{"formula": "HfSnW2O10 (hafnium tin tungsten oxide)", "sg": "Cm", "xc": "DFT (PBE)", "remark": "doubtful: the cell and its end members may not have kept one structure", "E_mix (ref. SnWO5 and HfWO5, both Pm) [meV per atom]": -15.99}